First-principles data

AM05 predicts that AlHg2LiSe4 [#82] (remark: doubtful) has a direction-averaged optical dielectric constant of 7.810 and a direction-averaged n(0) of 2.795.
DFT-r2SCAN gives Mg2Ge2AsP3 [#5] a direction-averaged optical dielectric constant of 8.763 and a direction-averaged n(0) of 2.960.
DFT-r2SCAN predicts that Ta2SrCa3O9 [#176] has a direction-averaged optical dielectric constant of 3.391, a direction-averaged n(0) of 1.842 and a Δn (ne − no) of -0.121.
DFT-PBEsol gives LuBaO6Br [#149] (at a pressure of 3 GPa) (remark: doubtful) a direction-averaged optical dielectric constant of 4.146 and a direction-averaged n(0) of 2.036.
DFT-r2SCAN gives SrLaAuSTe2 [Cmcm] (-1.6% biaxial strain in the (001) plane) (remark: doubtful) a direction-averaged optical dielectric constant of 8.537 and a direction-averaged n(0) of 2.922.
DFT-PBEsol gives SnPt3Ti3Si2 [#44] (remark: doubtful) a direction-averaged optical dielectric constant of 18.81, a mean κ_lat (T = 300 K) of 17.68 W/(m K), a lattice thermal conductivity (κxx + κyy + κzz)/3 at room temperature with one isotope per element of 18.05 W/(m K) and a direction-averaged n(0) of 4.337.
DFT-r2SCAN predicts that Lu4N2TeSSe [#8] has a direction-averaged optical dielectric constant of 6.904 and a direction-averaged n(0) of 2.627.
DFT-r2SCAN predicts that CaSr3N2F2 [#166] has a direction-averaged optical dielectric constant of 4.207 and a direction-averaged n(0) of 2.051.
DFT-r2SCAN gives K2Na2SiO4 [C2/m] (remark: doubtful) a direction-averaged optical dielectric constant of 3.499 and a direction-averaged n(0) of 1.871.
EV93 predicts that ZnCd2SeTe2 [#156] (remark: doubtful) has a direction-averaged optical dielectric constant of 7.313 and a direction-averaged n(0) of 2.704.
DFT-PBEsol predicts that In2CS [#122] (remark: doubtful) has a direction-averaged optical dielectric constant of 9.297 and a direction-averaged n(0) of 3.049.
DFT-r2SCAN gives AgLi2PS4 [#121] a direction-averaged optical dielectric constant of 4.870, a direction-averaged n(0) of 2.207 and a Δn (ne − no) of -0.182.
DFT-PBEsol gives chalcopyrite zinc silicon phosphide (at a pressure of 10 GPa) (remark: doubtful) a direction-averaged optical dielectric constant of 10.79 and a direction-averaged n(0) of 3.285. When ZnSiP2 (I-42d) at ambient pressure is measured, the electronic permittivity is 9.6 (in the basal plane) and the refractive index is 3.31 (at 600 nm, in the basal plane, 300 K).
DFT-PBEsol predicts that Na2Ca2SbBi [#99] (remark: doubtful) has a direction-averaged optical dielectric constant of 8.140 and a direction-averaged n(0) of 2.853.
r2SCAN+D3(BJ)-ATM gives CsZnI3 [Cmc21] (at 1.5 GPa) a direction-averaged optical dielectric constant of 3.805 and a direction-averaged n(0) of 1.951.
DFT-PBEsol predicts that RaS [P63/mmc] has a direction-averaged optical dielectric constant of 5.068, a direction-averaged n(0) of 2.251 and a Δn (ne − no) of 0.170.